DFT results

freestanding (-111)-oriented monoclinic Hf0.5Zr0.5O2 (P21/c) thin film with a thickness of 6 cation layers, Hf and Zr in alternate planes, bare, doped with 2 Gd for Hf and 1 O vacancy per 44 Å² cell, dopants in the middle layers; r²SCAN on r²SCAN+rVV10 geometries (remark: not checked against measurements); dopant solution energy (bixbyite Gd2O3 consumed, monoclinic HfO2 formed): 0.753 eV per Gd; absolute change on doping in the vacuum-level difference between the two faces: 0.49 eV
freestanding (-111)-oriented monoclinic HfO2 (P21/c) thin film with a thickness of 6 cation layers, adsorbate-free, 2 Gd substituted for Hf and 1 O removed per 44 Å² cell, Gd at surface cation sites; one-shot HSE06 on r²SCAN+rVV10 orbitals and geometries (remark: not checked against measurements); dopant solution energy (bixbyite Gd2O3 consumed, monoclinic HfO2 formed): -0.424 eV per Gd
a free-standing (-111) film of 6 cation layers cut from monoclinic (P21/c) ZrO2, bare, doped with 2 Gd for Zr and 1 O vacancy per 44 Å² cell, dopants in the outermost cation layer; PBEsol on r²SCAN+rVV10 geometries (remark: not checked against measurements); dopant solution energy (bixbyite Gd2O3 consumed, monoclinic ZrO2 formed): -0.353 eV per Gd; ΔE_vac(doped) − ΔE_vac(undoped) with ΔE_vac taken as dopant-side face minus far face: -1.05 eV